ordered GaSe0.5S0.5 (space group Pm), two-dimensional structure, 1L by r2SCAN+D3(BJ) (remark: doubtful) → mean electron effective mass 0.45 electron masses
Tl3SeF (space group P21/m) by r²SCAN → formation energy -0.98 eV per atom
CrRu2 (space group P63/mmc), (10-10) slab, t_film = 3.6 Å by LDA → calculated band gap 0.00 eV
GaO (gallium(II) oxide), (110) thin film, ~9 Å thick, outermost Ga replaced by In by HSE03 (remark: doubtful: this k-mesh is coarse for a metal) → work function 4.79 eV
Hf3AuCu2Zn3 (space group P-62m) by GGA-PBEsol → bulk modulus 142 GPa
LaZnGa3 (space group P-1), neutral Ga vacancy (5-fold site), 30-atom cell, from the pure elements by OFR2 (remark: doubtful: it includes the strain energy of another functional's geometry) → formation energy 1.02 eV
Sr2Pd3ZnSi4 (space group C222), gallium-on-silicon substitution (site 3 of 3), substitution level 1/12 by r²SCAN → density of states within about 0.4 eV of the Fermi level 0.387 states/eV per atom
RuCuAl (space group F-43m) by r²SCAN → lattice constant a 5.628 Å
Sc4Au3In (space group C2/m) by mBEEF → density of states within about 0.4 eV of the Fermi level 0.676 states/eV per atom
Ca3Pd2Sn3 (space group C2/m), (010) slab, t_film = 6.9 Å by AM05 → density of states within about 0.2 eV of the Fermi level 0.513 states/eV per atom
HgZn2S3 (space group R3m) by r²SCAN → lattice constant a 3.911 Å, lattice constant c 29.29 Å
ε-Ag3Sn (space group Pmmn), (100) surface, 4.8 Å film by r²SCAN → surface energy 0.70 J/m²